Formula	Symmetry	System	Method	Remark	Result
B2 Ga1 P3	Imm2, no. 44	-	GGA-PBEsol	-	ΔE_f -0.29 eV/atom
B1 Ga1 In1 Sb3 (100) surface	Imm2, no. 44	6.2-Å-thick slab	HSE06	doubtful	WF 4.71 eV
MgScSe2	P-3m1	neutral Sc interstitial, 36-atom cell	HSE06	-	density of electronic states g(E) within roughly 0.4 eV on either side of the Fermi level 0.345 states/eV per atom
Ag1 Cd1 K1 Se2	P-1, no. 2	Ag-site Li (site 2 of 2), sublattice concentration 1/6	r²SCAN	-	theoretical largest gap near E_F 2.037 eV; theoretical energy gap between occupied and unoccupied states 2.037 eV
Ir1 Mn1 Ni1 V1	Pmmm, no. 47	neutral Ni-site vacancy, 32-atom supercell	r2SCAN+rVV10	doubtful	density of electronic states g(E) within roughly 0.4 eV on either side of the Fermi level 0.763 states/eV per atom; spin polarization near E_F -37.39 %; total spin magnetic moment of the cell 19.28 μB; maximum spin magnetic moment on a single atom 3.424 μB
Ca6SeTe5	C2/m	(010) surface, 6.6 Å film	HISS	-	theoretical lowest direct band-gap energy E_dir 1.949 eV
HfTaPt2Si2	Pmn21	-	vdW-DF3-opt1	-	atomic volume 15.4 Å^3/atom
Sr5Pt2Sn	I4/mcm	Ca substituting for Sr (3-fold site), 5% Ca	HSE12	-	density of electronic states g(E) within roughly 0.4 eV on either side of the Fermi level 0.449 states/eV per atom